Computed values

1. amorphous In-Zn oxide (In:Zn = 5:1), In atom (bonded to 6 O; 3.46 Å from the defect) at interstitial H (charge -1; as H on metal; nearest metals In at 1.7 Å, In at 2.5 Å, In at 3.1 Å, In at 3.3 Å and In at 3.4 Å): r2SCAN (remark: such values missed their lab check, which had only other elements; a learned potential made the glass; usually not the lowest form at this charge; includes a lasting rearrangement of the glass) indium-115 quadrupolar coupling C_Q 257 MHz, asymmetry parameter η of the electric field gradient tensor 0.87
2. amorphous indium gallium zinc oxide with an atomic ratio of In:Ga:Zn = 2:1:3, In atom (with a share of the trapped electrons; neighbours O at 2.06, 2.09, 2.14 and 2.24 Å; nearest metal Zn at 3.13 Å; 2.09 Å from the defect) at an O vacancy (charge 0; the missing O was bonded to 3 In and 1 Zn; nearest metals Zn at 1.9 Å, In at 1.9 Å, In at 2.1 Å, In at 2.3 Å and Ga at 3.3 Å): r2SCAN (remark: such values missed their lab check, which had only other elements; a learned potential made the glass; the sign means little, as η is near 1) indium-115 quadrupolar coupling C_Q 159 MHz, asymmetry parameter η of the electric field gradient tensor 0.90
3. amorphous indium gallium zinc oxide with an atomic ratio of In:Ga:Zn = 1:2:1, In atom (bonded to 6 O at 2.11 to 2.38 Å) (the lower in coupling of 2 such), sample 7, generated by quenching, no defect introduced: r²SCAN with semicore states (remark: such values missed their lab check, which had only other elements; a learned potential made the glass) indium-115 quadrupolar coupling C_Q 150 MHz
4. amorphous indium zinc oxide with an atomic In:Zn ratio of 1:1, In atom (bonded to 6 O; 3.04 Å from the defect) at interstitial H (charge -1; as a hydroxyl; nearest metals Zn at 2.5 Å, Zn at 2.7 Å, In at 2.8 Å, In at 2.8 Å and In at 3.0 Å): HSE06 on r²SCAN geometries (remark: such values missed their lab check, which had only other elements; a learned potential made the glass; it may ionize in a larger cell; metals trap two of the electrons, and in HSE06 such forms are almost never as stable as charge +1) indium-115 quadrupolar coupling C_Q -200 MHz
5. amorphous indium gallium zinc oxide with an atomic ratio of In:Ga:Zn = 5:1:6, In atom (bonded to 6 O; 3.55 Å from the defect) at an O vacancy with one H 2.4 Å away (charge -1; as H on metal; the missing O was bonded to 1 In and 2 Zn; the metals nearest to the vacant site are Zn at 1.5 Å, Zn at 1.6 Å, In at 2.4 Å, Zn at 2.8 Å and Zn at 2.9 Å): r2SCAN (remark: such values missed their lab check, which had only other elements; a learned potential made the glass; it may ionize in a larger cell; metals trap two of the electrons, and in HSE06 such forms are almost never as stable as charge +1) indium-115 quadrupolar coupling C_Q -124 MHz, asymmetry parameter η of the electric field gradient tensor 0.49
6. amorphous indium gallium zinc oxide with an atomic ratio of In:Ga:Zn = 10:1:1, In atom (bonded to 5 O; 3.00 Å from the defect) at an O vacancy holding two H (charge +2; as one H on metal and a hydroxyl; the missing O was bonded to 3 In and 1 Ga; nearest metals Ga at 1.8 Å, In at 2.2 Å, In at 2.5 Å, In at 2.8 Å and In at 3.6 Å): HSE06 on r²SCAN geometries (remark: such values missed their lab check, which had only other elements; a learned potential made the glass; includes a lasting rearrangement of the glass) indium-115 quadrupolar coupling C_Q -256 MHz
7. amorphous In-Ga oxide (In:Ga = 1:1), In atom (bonded to 5 O at 2.08 to 2.18 Å), defect-free, quenched sample 5: LAK on r²SCAN geometries (remark: such values missed their lab check, which had only other elements; a learned potential made the glass) indium-115 quadrupolar coupling C_Q -181 MHz
8. amorphous indium gallium zinc oxide with an atomic ratio of In:Ga:Zn = 3:1:1, In atom (bonded to 5 O; 3.36 Å from the defect) at an O vacancy (charge +2; the missing O was bonded to 2 In and 1 Ga; nearest metals Ga at 1.8 Å, In at 2.0 Å, In at 2.5 Å, In at 3.4 Å and Zn at 3.5 Å): r2SCAN (remark: such values missed their lab check, which had only other elements; a learned potential made the glass; includes a lasting rearrangement of the glass) indium-115 quadrupolar coupling C_Q -136 MHz, asymmetry parameter η of the electric field gradient tensor 0.83
9. amorphous indium gallium zinc oxide with an atomic ratio of In:Ga:Zn = 3:2:1, In atom (bonded to 6 O at 2.11 to 2.28 Å) (the lower in coupling of 2 such), sample 5, generated by quenching, no defect introduced: r²SCAN with semicore states (remark: such values missed their lab check, which had only other elements; a learned potential made the glass) indium-115 quadrupolar coupling C_Q 91 MHz
10. amorphous In-Zn oxide (In:Zn = 1:3), In atom (bonded to 6 O; 3.85 Å from the defect) at an O vacancy holding one H (charge -1; as H on metal; the missing O was bonded to 1 In and 3 Zn; nearest metals Zn at 1.9 Å, Zn at 2.1 Å, Zn at 2.1 Å, In at 2.2 Å and Zn at 3.1 Å): r2SCAN (remark: such values missed their lab check, which had only other elements; a learned potential made the glass; it may ionize in a larger cell; metals trap two of the electrons, and in HSE06 such forms are almost never as stable as charge +1) indium-115 quadrupolar coupling C_Q -212 MHz, asymmetry parameter η of the electric field gradient tensor 0.87
11. amorphous InGaZnO4 of low density (4.75 g/cm³), In atom (bonded to 5 O; 3.72 Å from the defect) at an O vacancy holding two H (charge 0; as two H on metals; the missing O was bonded to 2 In, 1 Ga and 1 Zn; nearest metals In at 2.0 Å, Ga at 2.3 Å, Zn at 2.6 Å, In at 2.6 Å and Zn at 3.5 Å): r2SCAN (remark: such values missed their lab check, which had only other elements; a learned potential made the glass; includes a lasting rearrangement of the glass; the sign means little, as η is near 1) indium-115 quadrupolar coupling C_Q -175 MHz, asymmetry parameter η of the electric field gradient tensor 0.95
12. amorphous In-Zn oxide (In:Zn = 2:1), In atom (bonded to 5 O at 2.04 to 2.22 Å), defect-free, quenched sample 8: LAK on r²SCAN geometries (remark: such values missed their lab check, which had only other elements; a learned potential made the glass; the sign means little, as η is near 1) indium-115 quadrupolar coupling C_Q 146 MHz